Simulation summary

| Crystal | System | Method | Remark | Initial-state O 1s binding-energy shift (relative to its element's mean in the defect-free film) [eV] | Initial-state O 1s binding-energy shift (relative to the same atom without the defect) [eV] |
|---|---|---|---|---|---|
| low-density amorphous InGaZnO4 (5.24 g/cm³) | O atom (bonded to 2 In and 1 Zn; 2.39 Å from the defect) at interstitial H (charge +1; as a hydroxyl; nearest metals Ga at 2.3 Å, Zn at 2.6 Å, In at 2.6 Å, Zn at 3.1 Å and Zn at 3.4 Å) | r2SCAN | not checked against measurements; a learned potential made the glass; without the cell's charged background, about 0.2 eV higher per unit of positive charge; with the core hole its sign may differ | -0.41 | 0.21 |